With DFT (LDA), we obtain for Ra2ZnSO6 [Fm-3m] (remark: without LO-TO splitting) a highest Γ-point phonon frequency of 621 cm^-1.